## wurtzite OZn [P6_3mc], vacancy–vacancy defect pair (V_{O}–V_{O})
r2SCAN meta-GGA results
metastable transition level above valence band (+3/+2): -0.51 eV
metastable transition level above valence band (+2/+1): 1.10 eV
metastable transition level above valence band (+1/0): 0.58 eV

## LaO3Y (120) [Imma], O-terminated, with LaYO beneath
r2SCAN meta-GGA results
filled surface states above valence top: 0.29 eV
empty surface states below conduction bottom: 0.66 eV
tensile surface stress averaged over directions: -0.5 N/m